Calculated properties

The (10-10) surface of titanium rhodium arsenide TiRhAs (P-62m, hexagonal) (22.3-Å-thick slab) was studied in DFT (PBEsol), where its work function φ equals 3.96 eV.
The (001) surface of hafnium titanium gold nitride HfTiAuN (Cmcm, orthorhombic) (8.6-Å-thick slab) was studied in TM, where its work function φ equals 3.94 eV.
The (110) surface of Nb-V-W compound Nb2VW (Fm-3m, cubic) (4.5-Å-thick slab) was studied in DFT (r2SCAN), where its work function φ equals 4.45 eV.
Within hybrid DFT (HSE06), the (100) surface of Sr-In compound SrIn5 (Cmmm, orthorhombic) (7.0-Å-thick slab) is found to have a work function φ of 3.52 eV.